{"formula": "Cs2Ca2H2Cl3F", "sg": "C2/m", "xc": "SevenNet-0+D3(BJ) (machine-learned potential)", "energy relative to the Fmmm ordering [meV atom⁻¹]": 13.45}
{"formula": "Nb2Ni", "sg": "Cmmm", "case": "Cmmm order", "xc": "DFT-HSE06", "remark": "doubtful: it includes the strain energy of another functional's geometry", "energy relative to the Fmmm ordering [meV atom⁻¹]": 116.9}
{"formula": "W2Ru2Cu3Ni", "sg": "Pmmm", "xc": "DFT-HSE06", "remark": "doubtful: it includes the strain energy of another functional's geometry", "energy relative to the Fmmm ordering [meV atom⁻¹]": -1.967}
{"formula": "Ti3NbMn4", "sg": "Pmmm", "xc": "PET-OMat-S (machine-learned potential)", "energy relative to the Fmmm ordering [meV atom⁻¹]": 5.271}